At the WC level, tetragonal Sr2InO4 (strontium indium oxide) (space group I4/mmm, #139) shows a calculated band gap of 0.0 eV. At the HSE06 level, InSbGeTe4 (space group R3m) (+1% biaxial strain in the (0001) plane) shows a calculated band gap of 0.5 eV. According to HSE06, tetragonal AuSb (gold antimonide) (space group I4/mmm, #139) has a calculated band gap of 0.0 eV. According to HSE06, orthorhombic GaIn4BP6 (space group C222, #21) has a calculated band gap of 1.4 eV.